{"compound": "(10-1)-oriented AlSb2Se2Br4 surface", "space_group": "P-1", "method": "the study of adsorption in HSE06+D4 (starting from r2SCAN+rVV10's structures)", "energy of adsorption of CO from the D4-corrected HSE06 hybrid functional [eV]": -0.30}
{"compound": "MgGeO3 ilmenite", "method": "r²SCAN", "CB to CB+1 separation ΔE at the CBM k-point [eV]": 2.96, "minimum splitting between the top two valence bands near the VBM [eV]": 0.01, "smallest principal effective mass of holes [m0]": 3.17, "highest hole effective mass in any crystal direction [m0]": 4.50, "splitting between the spin-up and spin-down valence band maxima [eV]": 0.00, "separation ΔE between the top valence band and the next lower band at the hole band edge [eV]": 0.13}
{"compound": "DyMnO3", "space_group": "P6_3cm", "method": "r²SCAN", "remark": "4f levels left out", "calculated minimum direct band gap [eV]": 1.00}
{"compound": "Mo16Ni31Ir", "space_group": "Fmm2", "method": "r²SCAN", "rigidity modulus [GPa]": 103, "Young's modulus of elasticity [GPa]": 273}
{"compound": "Ti3O3N2", "space_group": "Cmcm", "method": "HSE06", "calculated minimum direct band gap [eV]": 2.90, "crystal density [g/cm3]": 4.03, "formation energy ΔEcp relative to the most competing phases [meV per atom]": 13}
{"compound": "post-perovskite NaIrO3", "method": "PBEsol", "ΔEf [eV atom⁻¹]": -1.1}
{"compound": "Zn2C8O8N12H20ICl3", "space_group": "P1", "method": "HSE06+D3", "average volume per atom [Å3/atom]": 11}
{"compound": "ThGa2", "space_group": "P6/mmm", "method": "r2SCAN+rVV10", "rigidity modulus [GPa]": 70, "Young's modulus of elasticity [GPa]": 172}
{"compound": "HfZrAu2Ga2", "space_group": "P-6m2", "method": "r2SCAN+rVV10", "bulk modulus [GPa]": 147}
{"compound": "LuScN2", "space_group": "R-3m", "method": "a search for surface states (r2SCAN)", "calculated energy depth to which empty surface states extend into the bandgap [eV]": 0.00, "calculated extension of filled surface states into the gap from the valence band edge [eV]": 0.06, "calculated part of the energy gap Eg taken up by surface states [eV]": 0.06}
{"compound": "open-framework Si (Si24)", "system": "substitutional Se atom (SeSi)", "method": "the study of a defect (r2SCAN, against HSE06's band edges)", "ΔEf of the defect at midgap under optimal growth conditions for its formation [eV]": 1.88, "defect formation energy at mid-gap on the lowest-energy site under the most favorable growth conditions [eV]": 1.85}
{"compound": "Hf2Zr8MnBi5", "space_group": "I422", "method": "r²SCAN", "elongation of the Wulff polyhedron": 1.03, "particle flatness (Wulff model)": 1, "relative area of the most exposed facet family in the Wulff construction [%]": 24, "area-weighted mean surface energy from the Wulff construction [J/m2]": 1.30, "5 nm particle formation energy [eV atom⁻¹]": -0.147, "sphericity of the Wulff shape": 0.97}